Simulation summary

Within HSE06, a two-dimensional structure of PtTe2 (platinum ditelluride) is found to have an E_vac − E_CBM of 4.00 eV.
Cs2InBiF6 (#225) was studied in LDA, where its atomic volume equals 20.9 Å^3/atom.
TaTiWC3 (#107) was studied in r2SCAN (remark: doubtful: it includes the strain energy of another functional's geometry), where its enthalpy of formation equals -0.59 eV atom⁻¹.
MgLa2O4 (I4/mmm) was studied in LDA, where its calculated Eg^dir equals 2.455 eV.